First-principles data

vacancy-ordered double perovskite cesium tellurium iodide; GGA-PBEsol; heat of formation -1.04 eV atom⁻¹
InNb4C2S (P-6m2); DFT-LDA (remark: doubtful: it includes the strain energy of another functional's geometry); heat of formation -0.77 eV atom⁻¹
C2H2O4 (oxalic acid) (P21/c), at p = 3 GPa; HSE06+D3(BJ) (remark: without LO-TO splitting); highest Γ-point phonon frequency 2929 1/cm
Nb2CSe2 (C2/m); r2SCAN+D3(BJ); electronic density of states near the Fermi level (within about 0.4 eV) 0.233 states/eV per atom